First-principles data

At the r2SCAN+U level, the (001) surface of CsFeBP3O11 (space group Pnma) (ending in 2 O over O) shows a surface energy of 0.51 J/m2.

According to r2SCAN+rVV10, orthorhombic O$_{7}$SeTe$_{2}$(110) surface (space group Pmn2$_{1}$) (terminated by O over O and O) has a surface energy of 0.46 J/m2.

According to r2SCAN+rVV10, wurtzite MgTe(21$\bar{3}$0) surface (terminated by MgTe over MgTe) has a surface energy of 0.45 J/m2.

According to r²SCAN, the (001) face of orthorhombic niobium palladium silicide (NbPdSi) (space group Pnma) (terminated by Pd over Si) has a surface energy of 2.34 J/m2.

At the r²SCAN level, the (0001) surface of LaTa7O19 (space group P-6c2) (ending in half a plane of O over O) shows a surface energy of 1.72 J/m2.

According to r2SCAN+rVV10, orthorhombic BaP$_{4}$Te$_{2}$(101) surface (space group Pnma) (terminated by half a layer of Te over Ba) has a surface energy of 0.41 J/m2.

At the r2SCAN+U level, olivine FeO$_{4}$P(101) surface (space group Pnma) (terminated by 2 O over O) shows a surface energy of 0.69 J/m2.

At the r²SCAN level, the (101) face of tetragonal zinc indium tin phosphide (ZnIn$_{2}$SnP$_{4}$) (space group I$\bar{4}$2m) (terminated by half a layer of Zn over P) shows a surface energy of 0.94 J/m2.

According to r²SCAN, the (0001) face of rhombohedral SrCa$_{2}$LaAu$_{4}$ intermetallic (space group R$\bar{3}$m) (terminated by half a layer of Sr over Au) has a surface energy of 0.76 J/m2.

According to r²SCAN, the (110) face of cubic neodymium iridium silicide (NdIrSi) (space group P2$_{1}$3) (terminated by half a layer of Nd over NdIrSi) has a surface energy of 1.52 J/m2.

According to r²SCAN, orthorhombic AlB$_{3}$O$_{7}$Sr(221) surface (space group Cmme) (terminated by half a layer of O over half a layer of O and BO) has a surface energy of 1.08 J/m2.

At the r2SCAN+rVV10 level, the (0001) surface plane of Sr8AuN4 (strontium gold nitride) (space group R-3m, no. 166) (outermost layer half a plane of Au, subsurface 4 Sr) shows a surface energy of 0.55 J/m2.

According to r²SCAN, the (101) face of tetragonal holmium osmium silicide (HoOs$_{2}$Si$_{2}$) (space group I4/mmm) (terminated by half a layer of Ho over Os) has a surface energy of 2.60 J/m2.

According to r2SCAN+rVV10, monoclinic S$_{3}$Sb$_{2}$(100) surface (space group C2/m) (terminated by S over SbS) has a surface energy of 0.13 J/m2.

According to r²SCAN, the (110) face of orthorhombic magnesium tantalum nitride (Mg$_{2}$TaN$_{3}$) (space group Cmc2$_{1}$) (terminated by N over MgTaN) has a surface energy of 2.24 J/m2.

At the r²SCAN level, the (101) face of orthorhombic yttrium platinum silicide (YPtSi) (space group Pnma) (terminated by Y$_{2}$PtSi over Pt) shows a surface energy of 1.24 J/m2.

According to r2SCAN+rVV10, the (11$\bar{2}$0) face of rhombohedral bismuth scandium sulfide (Bi$_{3}$ScS$_{6}$) (space group R$\bar{3}$) (terminated by Bi over S) has a surface energy of 0.42 J/m2.

At the r²SCAN level, the (10-14) surface of Ba4Ir3TaO12 (space group R-3m) (ending in half a plane of Ba2O2 over Ir) shows a surface energy of 1.49 J/m2.

At the r²SCAN level, the (11-20) surface plane of UFe3B2 (uranium iron boride) (space group P6/mmm, no. 191) (outermost layer half a plane of Fe, subsurface UFeB2) shows a surface energy of 2.55 J/m2.

At the r2SCAN+rVV10 level, the (10$\bar{1}$) face of monoclinic cesium aluminum arsenide (Cs$_{3}$AlAs$_{2}$) (space group P2$_{1}$/c) (terminated by Cs over Cs and 2 Cs) shows a surface energy of 0.28 J/m2.

According to r²SCAN, the (001) face of monoclinic strontium calcium nitride (SrCaN$_{2}$) (space group C2/m) (terminated by Ca over N) has a surface energy of 0.68 J/m2.

According to r²SCAN, triclinic As$_{2}$Cu$_{5}$O$_{10}$(110) surface (space group P$\bar{1}$) (terminated by CuO over O) has a surface energy of 0.47 J/m2.

According to r2SCAN+rVV10, the (001) face of orthorhombic barium sulfide (BaS$_{3}$) (space group P2$_{1}$2$_{1}$2) (terminated by S over S and BaS) has a surface energy of 0.48 J/m2.

According to r2SCAN+U, the (10$\bar{1}$1) face of hexagonal barium iron oxide (BaFe$_{4}$O$_{7}$) (space group P6$_{3}$/m) (terminated by half a layer of O over Ba (out of BaO$_{2}$), 2 O (out of BaO$_{2}$), Fe, Fe, O, half a layer of O and Fe) has a surface energy of 1.22 J/m2.

At the r²SCAN level, the (110) face of orthorhombic calcium magnesium boride (CaMgB$_{14}$) (space group Imma) (terminated by half a layer of Mg over 2 B) shows a surface energy of 2.92 J/m2.

According to r2SCAN+rVV10, the (10$\bar{1}$1) face of rhombohedral rubidium terbium selenide (RbTbSe$_{2}$) (space group R$\bar{3}$m) (terminated by half a layer of Rb over Se) has a surface energy of 0.63 J/m2.

According to r2SCAN+U, the (10$\bar{1}$1) face of rhombohedral manganese palladium fluoride (MnPdF$_{6}$) (space group R$\bar{3}$) (terminated by half a layer of Mn over F) has a surface energy of 0.79 J/m2.

At the r²SCAN level, the (001) surface of Sc3CuO (space group Cmcm) (ending in half a plane of O over Sc) shows a surface energy of 1.55 J/m2.

At the r²SCAN level, orthorhombic GeN$_{6}$Sr$_{7}$(100) surface (space group Pbcn) (terminated by Sr over Sr and N) shows a surface energy of 0.87 J/m2.

At the r²SCAN level, the (0001) face of rhombohedral barium gallium oxide (Ba$_{6}$Ga$_{5}$O) (space group R$\bar{3}$c) (terminated by half a layer of O over Ga) shows a surface energy of 0.53 J/m2.

According to r²SCAN, the (210) face of orthorhombic YbAu intermetallic (space group Pnma) (terminated by Au over Yb) has a surface energy of 0.83 J/m2.

According to r2SCAN+rVV10, the (100) surface of Ga4SbAs3 (space group P-43m) (ending in half a plane of As over 2 Ga) has a surface energy of 1.08 J/m2.